BaFe2HfO6 (space group P4/mmm); HSE06; largest local spin magnetic moment μ_spin 3.890 μB
orthorhombic RbCr₃NbO₉ (space group Pmn2₁, orthorhombic); r2SCAN; largest local spin magnetic moment μ_spin 2.370 μB
huntite-type YFe₃B₄O₁₂ (space group R32, rhombohedral); r2SCAN; largest local spin magnetic moment μ_spin 4.200 μB
alpha-cobaltous sulfate, FM; PBE; largest local spin magnetic moment μ_spin 2.579 μB [experiment: CoSO4 (α, Cmcm): ordered moment 3.3 μB (for Co, 4.2 K)]